Q: What does DFT (r2SCAN) give for Fe on Zr's site in monoclinic ZrO2 [P21/c] (in its lowest form at each charge) (remark: the supercell may bias an open shell's anisotropy; not checked against measurements)?
A: The minimum eigenvalue of the elastic dipole tensor P(q = -1), electron chemical potential at the VBM (positive for a defect that expands the host) is -7.1 eV, the middle of the three eigenvalues of the elastic dipole P, charge state q = -1, Fermi level pinned at the VBM, P > 0 for expansion is -2.5 eV and the elastic dipole tensor, max. principal value (q = -1, E_F at VBM, > 0 for expansion) is -0.2 eV.